DFT results

compound, symmetry, case, functional, remark, isotropic component of the aluminum-27 hyperfine interaction [MHz], ²⁷Al dipolar hyperfine coupling b (A_∥ = a_iso + 2b) [MHz]
α-Al2O3, No. 167, "C-vacancy pair (C_Al–V_O), charge 0, spin 1/2, about C1 symmetry, nucleus: Al with 6 O at 1.81 to 2.03 Å, 2.4 Å from the atom with the most spin", r2SCAN on HSE06 geometries, this charge is never the stable one; the isotropic part lacks core polarization, 18.9, 1.17